Calculated properties

## amorphous indium gallium zinc oxide with an atomic ratio of In:Ga:Zn = 3:2:1, O atom (neighbours Zn at 1.94 Å (which has 4 O), In at 2.09 Å (5 O), In at 2.10 Å (5 O)), defect-free, quenched sample 2, 1 eV broadening, energy scale calibrated to ZnO's measured peak
LAK with a full core hole on r2SCAN geometries results
remark: such values missed their lab check; a learned potential made the glass
O K-edge absorption onset at a cross section of 0.25 Mb: 531.31 eV
O K-edge absorption centroid position in the 528–548 eV window: 538.15 eV
O K-edge XANES peak energy (peak 1 of 3): 533.2 eV
E_peak (O K-edge XAS, 2nd of 3 peaks): 538.0 eV
O K-edge absorption peak energy (3rd of 3 peaks): 544.6 eV

## trinickel silicide (Pm-3m, No. 221), rhenium diffusing by the vacancy mechanism, on Ni's site, paired with a vacancy of Ni, rich limits set by the pure elements or spontaneous vacancies, ignoring other compounds
optB86b-vdW on r2SCAN geometries results
remark: the same calculation in r2SCAN missed its lab check; diffusion in real samples may be far faster
activation energy for diffusion including vacancy formation in the nickel-rich limit: 2.45 eV
activation energy for diffusion including vacancy formation in the silicon-rich limit: 1.85 eV

## amorphous InGaO_x (In/Ga = 2/1), In atom (with a share of the trapped electrons; neighbours O at 2.07, 2.19, 2.25, 2.29 and 2.43 Å; nearest metal In at 2.86 Å; 2.15 Å from the defect) at an O vacancy holding one H (charge -1; as H on metal; the missing O was bonded to 3 In and 1 Ga; nearest metals In at 1.9 Å, Ga at 2.1 Å, In at 2.1 Å, In at 2.6 Å and In at 3.3 Å)
HSE06 ΔSCF on r2SCAN geometries results
remark: not checked against measurements; a learned potential made the glass; the structure isn't a minimum in HSE06; it may ionize in a larger cell; metals trap two of the electrons, and in HSE06 such forms are almost never as stable as charge +1; without the cell's charged background, about 0.2 eV higher per unit of positive charge
E_B(In 3d) − ⟨E_B(In 3d, defect-free film)⟩: -0.65 eV

## β-Si3N4(0001) with 6.0 NH2 and 6.0 NH per nm², band of the scissor of NH2 bonded to Si (2 modes per cell) at the reacting site after the step N-H* + Si(nPr)(OMe)3 → N-Si(nPr)(OMe)2* + MeOH, 1.5 nm² cell
r2SCAN+rVV10 results
remark: such values missed their lab check in r2SCAN+rVV10; the product may have lower forms
harmonic band position averaged over modes with intensities as weights: 1529 cm-1
harmonic freq. (deuterated, H → D): 1148 cm-1

## interstitial C in the W(100) subsurface, 1.2 C atoms/nm², most stable site up to 2.15 Å deep
r2SCAN+rVV10 on rescaled rev-vdW-DF2 geometries results
remark: the same calculation in rev-vdW-DF2 missed its lab check on pure metals
energy change on absorbing C from CH4(g) and releasing 2 H2(g) (negative if energetically favourable): 1.95 eV
energy relative to the C adatom: 2.05 eV

## bare monoclinic ZrO2(-111), F atom (bonded to C; one of 3 alike) of intact adsorbed CF3COOH, coverage 0.75 per nm²
PBEsol ΔSCF on r2SCAN+rVV10 geometries results
remark: not checked against measurements; at best metastable, as a reacted form is lower; a bond of the surface opens
F 1s binding energy shift relative to F bonded to C in gas-phase CF3COOH: -1.79 eV

## reaction CuI* → Cu* + I* on Al/Cu-terminated η2-CuAl(001) (axes b < c < a)
harmonic transition-state theory on r2SCAN+rVV10//rev-vdW-DF2 results
remark: the same calculation in rev-vdW-DF2 missed its lab check on barriers; the saddle has no imaginary mode on a rigid slab
base-10 logarithm of the forward reaction rate constant in s⁻¹ at 200 °C: 5.7
base-10 logarithm of the forward reaction rate constant in s⁻¹ at 300 °C: 6.8
base-10 logarithm of the forward reaction rate constant in s⁻¹ at 400 °C: 7.6
log10(k_rev/s⁻¹) at 300 °C, per site at unit coverages: 11.3
log10 of the reaction probability per incident gas molecule at 300 °C: 0.0

## hydroxylated β-Ga2O3(010) surface (5.8 terminal OH nm⁻², 5.8 bridging OH nm⁻²), reaction O-H* + WF6 → O-WF5* + HF (first ligand exchange), 1.37 nm² cell
ωB97M-V//r2SCAN+rVV10 results
remark: r2SCAN+rVV10 missed its lab check on barriers; a higher saddle may lie on the way; a lower path may exist; a more strongly bound state lies off this path
ΔE‡ (from the adsorbed state): 0.68 eV

## amorphous GaZnO_x (Ga/Zn = 1/5), Ga atom (with a share of the trapped electrons; neighbours O at 1.87, 1.89 and 1.89 Å; nearest metal Zn at 2.41 Å; 1.49 Å from the defect) at an O vacancy with one H 2.3 Å away (charge -1; as H on metal; the missing O was bonded to 1 Ga and 3 Zn; the metals nearest to the vacant site are Zn at 1.3 Å, Ga at 1.5 Å, Zn at 2.0 Å, Zn at 2.4 Å and Zn at 3.5 Å)
r2SCAN meta-GGA results
remark: a learned potential made the glass; metals trap two of the electrons, and in HSE06 such forms are almost never as stable as charge +1
number of s electrons gained within the atom's sphere on introducing the defect: 0.08

## vacant O site near the junction of HfSiO4 with the (001) surface of Si, 5.6 Å into the amorphous HfSiO4 from interface 1, the upper (001) face of Si against HfSiO4, at a site bonded to 1 Hf + 1 Si
HSE06 hybrid DFT results
remark: one site in one model
M_tot (spin) for charge state +1: 1 μ_B
shortest Si-Hf distance across the vacancy in charge state +1: 3.84 Å
max. Hirshfeld spin per atom (Si, q = +1): 0.57 μ_B

## (101)-oriented alpha-cristobalite SiO2 with a silanol number of 4.9 OH/nm2 (all single silanols), reaction O-Sn(NMe2)(OH)2* + H2O → O-Sn(OH)3* + HNMe2 (co-reactant's ligand exchange; following O-H* + Sn(NMe2)4 → O-Sn(NMe2)3* + HNMe2 and then O-Sn(NMe2)3* + H2O → O-Sn(NMe2)2(OH)* + HNMe2 and then O-Sn(NMe2)2(OH)* + H2O → O-Sn(NMe2)(OH)2* + HNMe2; the grafted Sn is bonded to one O of the surface), 1.63 nm² cell
r2SCAN+rVV10 results
remark: charges from the smooth valence density
atoms-in-molecules (Bader) charge on the reacting tin in the activated complex: 2.42 e
atoms-in-molecules (Bader) charge on the reacting nitrogen in the activated complex: -1.24 e
atoms-in-molecules (Bader) charge on the reacting oxygen in the activated complex: -1.28 e
atoms-in-molecules (Bader) charge on the reacting hydrogen in the activated complex: 0.58 e

## a 5-atom Co cluster on bare rutile TiO2(110), lowest form found, unreacted with the surface
r2SCAN+rVV10 results
remark: this method missed its lab check; depends on the slab's thickness
E_bind per atom, free-atom reference (positive = stable): 3.34 eV

## GeTe (R3m), polar rhombohedral structure, in shear on (11-20) along [-1101], other stresses relaxed
r2SCAN meta-GGA results
remark: the structure may change to another form before the highest stress
relative volume change at 5.7% shear strain: 1.3 %
relative volume change at 6.1% shear strain: 1.4 %
relative volume change at 7% shear strain: 1.9 %
relative volume change at 8.8% shear strain: 2.9 %
relative volume change at 10.5% shear strain: 4.1 %
relative volume change at 11.3% shear strain: 4.6 %

## gaseous SiO, name: silicon monoxide
binary-encounter-Bethe (BEB) theory on G0W0 levels//ωB97X-D3(BJ) results
remark: not checked against measurements
total electron-impact ionization cross section at 12 eV: 0.0339 Å²
total electron-impact ionization cross section at 15 eV: 0.670 Å²
total electron-impact ionization cross section at 20 eV: 1.83 Å²
total electron-impact ionization cross section at 30 eV: 3.30 Å²
total electron-impact ionization cross section at 50 eV: 4.48 Å²
total electron-impact ionization cross section at 70 eV: 4.74 Å²

## SiO2/Si(110), Si atom (bonded to 3 O at 1.62 to 1.65 Å and 1 Si at 2.43 Å; 1.4 Å from the defect's centre; 4.4 Å into the amorphous SiO2 from the interface) at an O vacancy (charge 0; 3.4 Å into the amorphous SiO2 from the interface) in a stack
r2SCAN ΔSCF on HSE06 geometries results
remark: atoms' shifts narrowly missed their lab check; one small model of the interface; the frozen core made Si's shifts 12% too large in test molecules; includes this model's interface dipole
Si 2p core-level shift relative to the mean binding energy inside defect-free Si: 3.28 eV

## amorphous GaZnO_x (Ga/Zn = 1/2), O atom (bonded to 1 Ga and 3 Zn; 2.94 Å from the defect) at interstitial H (charge -1; as H on metal; nearest metals Zn at 1.6 Å, Zn at 1.7 Å, Zn at 2.9 Å, Zn at 3.1 Å and Ga at 3.2 Å)
LAK on r2SCAN geometries results
remark: such values missed their lab check; a learned potential made the glass; usually not the lowest form at this charge
¹⁷O QCC (C_Q): 2.90 MHz

## reactant complex of the gas-phase ligand exchange MoO2(acac)2 + SiH2I2 → MoO2(acac)I + SiH2IOC(CH3)(CHC(CH3)(O)), singlet; acac: acetylacetonate
r2SCAN-D4//ωB97X-D3(BJ) results
remark: not checked against measurements
H − H(separated reactants) at 298 K: -25.1 kJ/mol

## polar Pca2₁ HfO2 with cation-site La and anion-site H fractions of 3.12% and 1.56% respectively, stress-free, one quasi-random Hf31LaO63H cell, uniform polarization reversal with the polar and spacer layers swapping roles
r2SCAN meta-GGA results
remark: the same calculation in r2SCAN+rVV10 missed its lab check; another path to the same state is lower; real films switch at far lower fields
E_c (intrinsic, max. path slope, forward): 16.5 MV/cm
intrinsic coercive field from max. dE/dP along the path, backward switching: 13.9 MV/cm

## isolated Ta adatom at a close-packed step edge of Cu(100)
transition-state theory on RPBE with r2SCAN+rVV10's prefactor results
remark: the same calculation in r2SCAN+rVV10 missed its lab check on barriers; the adatom is metastable, as it's lower once it enters or rearranges the surface; functionals disagree on its spin
ledge-diffusion hop rate per path along the step bottom at 25 °C: 620000 s⁻¹
ledge-diffusion hop rate per path along the step bottom at 100 °C: 1.3e+07 s⁻¹
ledge-diffusion hop rate per path along the step bottom at 250 °C: 4e+08 s⁻¹
ledge-diffusion hop rate per path along the step bottom at 400 °C: 2.7e+09 s⁻¹

## W in place of one Ru atom 2.3 Å below the Ru(10-11) surface
rev-vdW-DF2 results
height h of W above the top atoms of the bare surface: -2.24 Å
W off-centering distance: 0.04 Å
W–Ru nearest-neighbour distance: 2.54 Å
Bader net atomic charge Q(W): 0.88 e
largest atomic displacement in the host lattice: 0.04 Å

## a single Pt adatom at a B step (with a triangular microfacet) of Pd(111)
transition-state theory on RPBE with PBEsol's prefactor results
remark: the same calculation in r2SCAN+rVV10 missed its lab check on barriers; the adatom is metastable, as it's lower once it enters or rearranges the surface; the slab's magnetism may be an artefact
rate constant k(25 °C) per path for descent of the step by hopping: 100 s⁻¹
rate constant k(100 °C) per path for descent of the step by hopping: 12000 s⁻¹
rate constant k(250 °C) per path for descent of the step by hopping: 2.6e+06 s⁻¹
rate constant k(400 °C) per path for descent of the step by hopping: 5.3e+07 s⁻¹

## 4H-silicon carbide (P6_3mc, No. 186), carbon monovacancy adjacent to a vanadium substitutional on silicon, 4H polytype, charge 0, spin 1/2, on the hexagonal site of C and the hexagonal site of Si, about Cs symmetry, nucleus: V with 3 C at 2.05 Å, part of the defect and with the most spin
PBEsol on HSE06 geometries results
remark: not checked against measurements
⁵¹V quadrupolar coupling constant: 3.22 MHz

## Br-terminated Ge(100)-(2×1), one Br per dimer atom, etch step (*Ge)2GeBr2 + Br(g) → (*Ge)GeBr3 + *Ge• (Br• breaking the Ge-Ge back bond; once the site has reacted with 1 Br2), 1.28 nm² cell
HSE06-D3(BJ)//r2SCAN+rVV10 with a ωB97M-V cluster correction results
remark: not checked against measurements; includes the strain of a crowded layer; one ligand starts as a bridge to another atom; other bonds change too; without the halogen atom's spin-orbit coupling
E(product) − E(separated reactants): -0.59 eV

## F-terminated Si(111) (one F per surface Si atom), recoil ejection of Si from the surface, kick along the outward normal to the Si atom, which has 4 Si-Si bonds to the surface and lies 2.36 Å below the highest atom, 1.15 nm² cell at 0 K, one trajectory after a recoil of 13.01 eV
r2SCAN molecular dynamics results
Si kinetic energy perpendicular to the surface at 54.51 fs: 2.47 eV
Si kinetic energy perpendicular to the surface at 66.34 fs: 1.63 eV
Si kinetic energy perpendicular to the surface at 84.5 fs: 0.81 eV
Si kinetic energy perpendicular to the surface at 110.65 fs: 0.30 eV